Calculated properties

crystal  symmetry  functional  result
RbTaOCl4  P2/c  a symmetry test for piezoelectricity  largest harvesting figure e31,f²/ε 0.0 GPa; hydrostatic piezoelectric coefficient 0.0 pC/N; largest piezoelectric shear coefficient 0.0 pC/N; largest coupling of a shear thickness vibration 0.0 %
LiSnBr3  R3c  r2SCAN  largest harvesting figure e31,f²/ε 4.4 GPa
BaTaNbO6  P-1  a symmetry test for piezoelectricity  largest harvesting figure e31,f²/ε 0.0 GPa; hydrostatic piezoelectric coefficient 0.0 pC/N; largest piezoelectric shear coefficient 0.0 pC/N; largest coupling of a shear thickness vibration 0.0 %
NaSrBr3  P6_3mc  PBEsol  largest harvesting figure e31,f²/ε 0.3 GPa
ZrSnF6  R-3  a symmetry test for piezoelectricity  largest harvesting figure e31,f²/ε 0.0 GPa; hydrostatic piezoelectric coefficient 0.0 pC/N; largest piezoelectric shear coefficient 0.0 pC/N; largest coupling of a shear thickness vibration 0.0 %
Rb3TbF6  P2_1/c  a symmetry test for piezoelectricity  largest harvesting figure e31,f²/ε 0.0 GPa; hydrostatic piezoelectric coefficient 0.0 pC/N; largest piezoelectric shear coefficient 0.0 pC/N; largest coupling of a shear thickness vibration 0.0 %
ordered Na0.5Li1.5ZnCl4  R-3m  a symmetry test for piezoelectricity  largest harvesting figure e31,f²/ε 0.0 GPa; hydrostatic piezoelectric coefficient 0.0 pC/N; largest piezoelectric shear coefficient 0.0 pC/N; largest coupling of a shear thickness vibration 0.0 %
KHoTi2O6  Pbcm  a symmetry test for piezoelectricity  largest harvesting figure e31,f²/ε 0.0 GPa; hydrostatic piezoelectric coefficient 0.0 pC/N; largest piezoelectric shear coefficient 0.0 pC/N; largest coupling of a shear thickness vibration 0.0 %
rocksalt MgS  -  a symmetry test for piezoelectricity  largest harvesting figure e31,f²/ε 0.0 GPa; hydrostatic piezoelectric coefficient 0.0 pC/N; largest piezoelectric shear coefficient 0.0 pC/N; largest coupling of a shear thickness vibration 0.0 %
Cs3Pb2F7  C2/c  a symmetry test for piezoelectricity  largest harvesting figure e31,f²/ε 0.0 GPa; hydrostatic piezoelectric coefficient 0.0 pC/N; largest piezoelectric shear coefficient 0.0 pC/N; largest coupling of a shear thickness vibration 0.0 %
Na3Sb(AsF6)2F6  P-3  a symmetry test for piezoelectricity  largest harvesting figure e31,f²/ε 0.0 GPa; hydrostatic piezoelectric coefficient 0.0 pC/N; largest piezoelectric shear coefficient 0.0 pC/N; largest coupling of a shear thickness vibration 0.0 %
Sr6MgH12Br2  P-3  a symmetry test for piezoelectricity  largest harvesting figure e31,f²/ε 0.0 GPa; hydrostatic piezoelectric coefficient 0.0 pC/N; largest piezoelectric shear coefficient 0.0 pC/N; largest coupling of a shear thickness vibration 0.0 %